Calculated properties

* rhombohedral BiCaBa2O6 (#148), (11-20) slab, 12.3 Å film: PBEsol surface energy 0.85 J m-2
* triclinic InLa4Cl5 (#2), neutral chlorine interstitial (Cl_i), 30-atom cell, from the pure elements: PBEsol defect formation enthalpy ΔH_f -3.01 eV
* rhombohedral Tl2AgNaF6 (#146), substitutional cadmium impurity at the thallium site (Cd_Tl) (6-fold site), 1 in 6: HSE06 calculated largest E_g near the Fermi energy 2.223 eV, calculated electronic gap between occupied and empty levels 2.223 eV, net μ_spin per cell 1 μ_B, max. atomic spin moment m_s 0.641 μ_B
* orthorhombic Sn4Cu3MgCa2 (#21): HISS density of electronic states g(E) within roughly 0.4 eV on either side of the Fermi level 0.300 states/eV per atom